Computed values

Q: What does r2SCAN give for Sr3Al2Si4 in C2/m?
A: The worst-axis ρ_0λ is 45.9 ×10⁻¹⁶ Ω m².

Q: What does r²SCAN+rVV10 give for GaZr4Se8 in R-3m?
A: The worst-axis ρ_0λ is 214 ×10⁻¹⁶ Ω m².

Task: estimate the r2SCAN result for La6PdAl2 in P-62m.
Answer: worst-axis ρ_0λ 49.4 ×10⁻¹⁶ Ω m²

Q: What does r2SCAN give for Mg2Ag7Al2 in Imm2?
A: The worst-axis ρ_0λ is 28.1 ×10⁻¹⁶ Ω m².

Task: estimate the r2SCAN result for Ti3IrO in I4/mcm.
Answer: worst-axis ρ_0λ 25.6 ×10⁻¹⁶ Ω m²

Q: What does r2SCAN give for SrCuAuSn2 in I-4m2?
A: The worst-axis ρ_0λ is 17.2 ×10⁻¹⁶ Ω m².

Q: What does r2SCAN give for Zr3Rh2PtZn3 in P-62m?
A: The worst-axis ρ_0λ is 21.2 ×10⁻¹⁶ Ω m².

Q: What does r2SCAN give for In8SnBi2 in Immm?
A: The worst-axis ρ_0λ is 18.7 ×10⁻¹⁶ Ω m².

Q: What does r2SCAN give for Y3Rh2Sn in P4/mmm?
A: The worst-axis ρ_0λ is 19.9 ×10⁻¹⁶ Ω m².

Task: estimate the r2SCAN result for Ni2RhPt5 in Pbam.
Answer: worst-axis ρ_0λ 7.85 ×10⁻¹⁶ Ω m² and transport spin polarization P_t 22 %

Q: What does r2SCAN give for Fe3Sn in I4/mmm?
A: The worst-axis ρ_0λ is 11.5 ×10⁻¹⁶ Ω m² and the transport spin polarization P_t is 79 %.

Task: estimate the r2SCAN result for Nd2Zn17 in R-3m.
Answer: worst-axis ρ_0λ 21.9 ×10⁻¹⁶ Ω m²

Task: estimate the r2SCAN result for LaPdGe in P-6m2.
Answer: worst-axis ρ_0λ 88.9 ×10⁻¹⁶ Ω m²

Task: estimate the r2SCAN result for PdIrO4 in I41md.
Answer: worst-axis ρ_0λ 25.5 ×10⁻¹⁶ Ω m²

Q: What does r2SCAN give for La6AuZn2 in Fmmm?
A: The worst-axis ρ_0λ is 30.0 ×10⁻¹⁶ Ω m² and the transport spin polarization P_t is 9 %.

Q: What does r²SCAN+rVV10 give for BaSr3Pd in Pmn21?
A: The worst-axis ρ_0λ is 70.4 ×10⁻¹⁶ Ω m² and the transport spin polarization P_t is -29 %.

Task: estimate the r2SCAN result for Y4Co2In5 in P2/m.
Answer: worst-axis ρ_0λ 34.5 ×10⁻¹⁶ Ω m² and transport spin polarization P_t 24 %

Q: What does r2SCAN give for BaCu2In in P63/mmc?
A: The worst-axis ρ_0λ is 45.6 ×10⁻¹⁶ Ω m².

Task: estimate the r2SCAN result for La2PtAl3 in P63/mmc.
Answer: worst-axis ρ_0λ 22.7 ×10⁻¹⁶ Ω m²

Task: estimate the r2SCAN result for Ba2Ag2In3 in C2/m.
Answer: worst-axis ρ_0λ 30.5 ×10⁻¹⁶ Ω m²

Q: What does r2SCAN give for La3Pd4Ga2 in C2/m?
A: The worst-axis ρ_0λ is 30.7 ×10⁻¹⁶ Ω m².

Task: estimate the r2SCAN result for PtCu4Au in Immm.
Answer: worst-axis ρ_0λ 12.1 ×10⁻¹⁶ Ω m²

Q: What does r²SCAN+rVV10 give for In4SnTe5 in I4/mmm?
A: The worst-axis ρ_0λ is 17.9 ×10⁻¹⁶ Ω m².

Q: What does r2SCAN give for Ti2Cu3Al3 in Pmmm?
A: The worst-axis ρ_0λ is 20.6 ×10⁻¹⁶ Ω m².